First-principles data

Calculations on the hydrogen–indium complex (H_i–In_Hf) in monoclinic hafnium oxide (P2_1/c) (charge -1, spin 1/2, about C1 symmetry, nucleus: Hf with 7 O at 2.10 to 2.24 Å and 1 H at 2.38 Å, with the most spin) with r²SCAN on HSE06 geometries (remark: hardly checked against measurements for such a metal; this charge is never the stable one; the orbital term is left out, and may be large; the isotropic part lacks core polarization) yield a Hf-177 isotropic HFCC of -16.4 MHz and a dipolar ¹⁷⁷Hf hyperfine coupling constant T (A∥ = a_iso + 2T) of 5.49 MHz.
With r2SCAN, we obtain for an isolated 0.83 nm thick (110) slab of OsSi (osmium monosilicide) (Pm-3m) (4-layer slab) (remark: this method missed its lab check on elements' work functions) a work function of 5.05 eV.
Calculations on the reaction Si-H + CH3OH → Si-OCH3 + H2 of one molecule with one Si-H bond in non-crystalline SiC hydrogenated to 42 at.% H (cell formula Si40C44H60) (at one 1.5 Å bond picked for a low transition state and for a low product, with the attacked Si bonded to 1 H and 3 C, and the leaving H to 1 Si) with transition-state theory on r²SCAN+rVV10 (remark: not checked against measurements; the glass is a bond-switching model; no tunnelling or back reaction) yield a common logarithm of the preexponential factor A in s⁻¹ (T = 25 °C, zero-point contribution included) of 14.8, a log₁₀ k (k in s⁻¹, from the reactant complex, 400 °C) of 1.7, a common logarithm of the rate per bond in s⁻¹ at sorption equilibrium with 1 bar of gas at 400 °C of -5.7, a common logarithm of the preexponential factor A in s⁻¹ (T = 400 °C, zero-point contribution included) of 13.6, a log₁₀ k (k in s⁻¹, from the reactant complex, 900 °C) of 6.4 and a common logarithm of the rate per bond in s⁻¹ at sorption equilibrium with 1 bar of gas at 900 °C of -1.2.
With r2SCAN, we obtain for an O atom (bonded to 1 Ga and 3 Zn at 1.86 to 2.09 Å) in amorphous Ga-Zn mixed oxide with a molar Ga-to-Zn ratio of 1:5 (quenched structure 4, no defects) (remark: such values missed their lab check; a learned potential made the glass) a ¹⁷O QCC (C_Q) of -0.91 MHz and an asymmetry parameter of the nuclear quadrupole interaction of 0.80.
With r²SCAN+rVV10, we obtain for a Cl atom (in ClH3NSi; bonded to Si) of the adsorbed product of the step O-SiHCl2* + NH3 → O-SiHCl(NH2)* + HCl (earlier: SiHCl3 binds at O-H and loses Cl as HCl) on hydroxylated α-cristobalite SiO2(101) (single silanols, 4.9 OH/nm²) (surface concentration Γ = 0.61 nm⁻²) (remark: the product may have lower forms) a bonded Cl–Si distance of 2.06 Å and a Δz above the uppermost heavy atom of the adsorbate-free surface of 2.1 Å.
With DD-PBE0 on HSE06 geometries, we obtain for the vacancy–silicon complex (V_In–Si_In) in cubic indium phosphide (F-43m) (charge -1, spin 1/2, about C1 symmetry, nucleus: Si with 4 P at 2.24 to 2.33 Å, part of the defect, 4.98 Å from the atom with the most spin) (remark: the isotropic part lacks core polarization) an isotropic hyperfine constant a(²⁹Si) of 0.64 MHz and an anisotropic HF interaction constant b for ²⁹Si (defined by A∥ = a + 2b) of -0.11 MHz.
Calculations on H diffusion along the Σ5 (210)[001] symmetric tilt grain boundary in fcc Ag with RPBE (remark: the same calculation in r2SCAN missed its lab check) yield a segregation energy, E_seg, with respect to the most stable bulk site in Ag (negative for attraction) of -0.16 eV.
With LDA, we obtain for polar orthorhombic HfO2 (space group Pca2_1) with 6.25% of the cations replaced by Al and 6.25% by Nb ((001) layer under equibiaxial strain of 0%, one Hf28Al2Nb2O64 special quasi-random cell, domain-wall-free switching through Pbcm with oxygen displaced across the cation layers) (remark: the same calculation in r2SCAN+rVV10 missed its lab check; real films switch at far lower fields) a theoretical intrinsic coercivity from the steepest slope of the polarization-reversal path, forward of 16.4 MV/cm and a backward-switching intrinsic E_c, from the steepest gradient of the energy–polarization path of 15.6 MV/cm.
Calculations on the recoil ejection of Si2HCl3 from the surface of clean Si(100)-p(2×2) buckled-dimer surface after addition of 6.8 HCl per nm² (entire Si2HCl3 fragment knocked perpendicularly away from the surface, initially held by 2 Si–Si bonds with its Si atom 3.16 Å lower than the highest atom, lateral cell area 1.18 nm², 0 K) with HSE06 on r²SCAN geometries (remark: the same calculation in r2SCAN missed its lab check on differences between elements' cohesive energies) yield an energy cost of removing a neutral Si2HCl3 group with both fragment and surface held rigid of 4.82 eV.
With r²SCAN+rVV10, we obtain for one lead atom on free-standing monolayer 1H-MoSe2 with a vacancy of one molybdenum and three of its selenium neighbours (cut from the upper face) (remark: this method missed its lab check) a −ΔE_ads at the most stable site, relative to the free atom of 3.12 eV, a transition-state energy for penetration relative to the free atom of -1.97 eV, a relative energy of the deepest site (zero: Pb atom in its bulk) of -0.02 eV, an E_f of the penetration transition state (μ_Pb = bulk Pb) of 1.13 eV, a most favorable site energy, adatom on the perfect sheet as reference of -2.07 eV and a relative energy of the pass-through transition state (zero: adatom on pristine sheet) of -0.91 eV.
Calculations on a carbon-for-oxygen substitution (C_O) in alpha-alumina (R-3c) (total spin moment of 0 μB in the +6 charge state and 1 μB in the +5 charge state, with a metastable structure in the +6 charge state) with HISS (remark: it has rearranged away from the named sites; one charge is never the lowest (negative U); the same atoms are lower as another defect; an unsure charge correction; such values missed their lab check) yield a vertical emission energy for radiative electron capture at charge state +6 of 5.16 eV and a vertical hole photoionization energy of the defect in charge state +6 of 4.29 eV.
With r²SCAN+rVV10, we obtain for a tetragonal P4mm PbZr0.5Ti0.5O3(001) ferroelectric capacitor with Cu(001) electrodes under short-circuit boundary conditions (16 cation planes thick, ending in (Zr,Ti)O2 below and PbO above, ordered alloy, fcc Cu strained to fit the film, single domain, polarized toward the top interface) (remark: not checked against measurements) a zero-field polarization P_z of the local structure in the middle of the film of 82.0 μC cm⁻², an electric flux density D at mid-thickness of the film of 81.2 μC cm⁻², an ε_zz at the film center (relative to bulk at the same in-plane lattice) of -0.1 % and a mean cation–anion relative polar displacement along the plane normal in the bulk of 0.42 Å.